First-principles data

Compound	Symmetry	Functional	Result
monoclinic thallium dysprosium holmium selenide (Tl<sub>2</sub>DyHoSe<sub>4</sub>)	P2/m	r²SCAN+rVV10 shifted to the HSE06 gap	static index of refraction (electronic only) 2.73; electronic dielectric constant 7.45; real part of the complex refractive index at 589 nm 2.97; birefringence in the long-wavelength limit 0.099; birefringence (λ = 589 nm) 0.127; energy at which direct absorption first reaches 1 per micrometre 2.93 eV
BaLa2IrO6(O2)	P2/m	r2SCAN	Bader volume averaged over Ba sites 22.4 Å3; Bader volume averaged over La sites 17.2 Å3; Bader volume averaged over Ir sites 10.5 Å3; Bader volume averaged over O sites 12.1 Å3